According to PET-OMat-S (machine-learned potential), Ga4AlSb5 (space group Imm2) has a formation energy per atom of -0.14 eV atom⁻¹.